Simulation summary

1. wurtzite gallium nitride, Mn–P defect pair (MnGa–PN), charge +2, spin 1, about C3v symmetry, nucleus: Ga with 3 N at 1.92 Å and 1 P at 2.27 Å, 3.7 Å from the atom with the most spin, mean of 3 alike: r2SCAN on HSE06 geometries C_Q(⁶⁹Ga) 19.6 MHz, spin density integrated over the atom's Voronoi cell 0.011 electrons